First-principles data

At the DFT-r2SCAN level, PtAsS (P2₁3) shows a mean Bader basin volume (Pt) of 18.7 Å³, a mean Bader basin volume (As) of 16.5 Å³ and a mean Bader basin volume (S) of 18.4 Å³. According to DFT-r2SCAN, NpCo₂ (R3m) has a formation energy of -0.05 eV/atom. At the DFT-r2SCAN level, Sc4Mg3Pd (P4/mmm) shows a largest spin moment within a sphere of 0.26 μB. At the DFT-r2SCAN level, Sr₂BiNbO₆ (P4mm) shows an electron mass (in the ab plane) of 2.1 m_e and an electron mass (along c) of 6.0 m_e.